| crystal | symmetry | functional | remark | hole mass (harmonic mean over directions) [m_e] |
|---|---|---|---|---|
| HgRb2Se | Fm-3m | r²SCAN | - | 0.821 |
| AgBO2 | I-42d | GGA-PBEsol | doubtful | 2.329 |